an O vacancy near the interface of amorphous SiO2 on β-Ga2O3(-201), 3.7 Å into the β-Ga2O3 from interface 1, at a site bonded to 3 Ga by DFT-HSE06 (remark: one site in one model; a metastable level; not converged with the cell's size; this method missed its lab check) → ε(+1/0) − E_VBM(β-Ga₂O₃) 2.27 eV, transition level below conduction band of β-Ga2O3 (+1/0) 1.92 eV, (+1/0) charge transition level above the a-SiO₂ VBM 3.11 eV, E_CBM(a-SiO₂) − ε(+1/0) 4.36 eV
interstitial oxygen near the interface of amorphous Al₂O₃ on (2̄01) β-Ga₂O₃, 4.2 Å into the β-Ga2O3 from interface 1, bonded to 2 O at charge +2, bonded to 3 Ga at charge -2 by DFT-HSE06 (remark: one site in one model; a metastable level; not converged with the cell's size; this method missed its lab check) → ε(-1/-2) − E_VBM(β-Ga₂O₃) 2.76 eV, transition level below conduction band of β-Ga2O3 (-1/-2) 1.43 eV, (-1/-2) charge transition level above the a-Al₂O₃ VBM 2.07 eV, E_CBM(a-Al₂O₃) − ε(-1/-2) 3.37 eV